{"formula": "monoclinic LiHgGaCl4 (lithium mercury gallium chloride)", "sg": "C2/m, no. 12", "xc": "r2SCAN+rVV10", "dNN(Ga–Cl) [Å]": 2.18, "dNN(Li–Cl) [Å]": 2.38, "dNN(Hg–Cl) [Å]": 3.49}
{"formula": "tetragonal Ca4AsS2Br", "sg": "I4/mmm, no. 139", "xc": "r2SCAN+rVV10", "dNN(Ca–As) [Å]": 2.79, "dNN(Ca–Br) [Å]": 2.90, "dNN(Ca–S) [Å]": 2.91}